{"formula": "regular indium–oxygen bond near the interface of amorphous SiO2 deposited on amorphous InGaZnO4 (model 2)", "case": "0.4 Å into the amorphous SiO2 from interface 1, total charge 0, reaction: In-O + H2O → In-OH + H-O", "xc": "RPBE", "remark": "one path at one site in one model; the bonds that change differ from those named; an end point may not be fully relaxed; the start differs between HSE06 and r2SCAN; not checked against measurements", "ΔE_IS vs. neutral site + H2O(g) [eV]": 1.11}
{"formula": "a regular Ge-Ge bond near the interface of GeO2 on Ge(001)", "case": "1.1 Å into the Ge from interface 1, total charge 0, reaction: Ge-Ge + H2O → Ge-OH + H-Ge", "xc": "HISS", "remark": "one path at one site in one model; not checked against measurements", "ΔE_IS vs. neutral site + H2O(g) [eV]": 0.02, "TS energy referenced to the separated reactants, neutral site and gas-phase H2O [eV]": 3.02, "energy change from the isolated neutral site and gaseous H2O to the final state [eV]": 1.64}